compound & symmetry & theory & reflectance dip wavelength [nm] & reflectivity at the dip [%] \\
\hline
tetragonal ZnAuCaSi$_{2}$ & #119 & r2SCAN & 620 & 43 \\
Gd2Rh2Cd & Immm & r2SCAN & 540 & 47 \\
rhombohedral AlNiLa$_{2}$ & #160 & r2SCAN & 580 & 56 \\
Heusler Cu2HfAl & Fm-3m & r2SCAN & 440 & 34 \\
hexagonal Al$_{3}$ZnY$_{3}$Ge$_{2}$ & #189 & r2SCAN & 560 & 53 \\
trigonal IrLa$_{2}$ & #164 & r2SCAN+rVV10 & 500 & 33 \\
breithauptite (nickel antimonide) & - & r2SCAN & 450 & 34 \\
hexagonal ZnSc$_{3}$O & #176 & r2SCAN & 650 & 42 \\
MgSnBi2 & I-42d & r2SCAN+rVV10 & 630 & 35 \\
hexagonal PdYP & #194 & r2SCAN & 410 & 36 \\
tetragonal AlCoMn$_{2}$ & #99 & r2SCAN & 420 & 47 \\
tetragonal Au$_{2}$PtSc & #119 & r2SCAN & 440 & 50 \\
Ba2Zn4Ga3Si & P-4m2 & r2SCAN & 540 & 51 \\
orthorhombic In$_{9}$Cu$_{2}$Sr$_{3}$ & #71 & r2SCAN & 620 & 61 \\
hexagonal SnZn$_{2}$Ba$_{2}$Si & #187 & r2SCAN & 520 & 32 \\
trigonal BiTiHfP & #164 & r2SCAN & 560 & 45 \\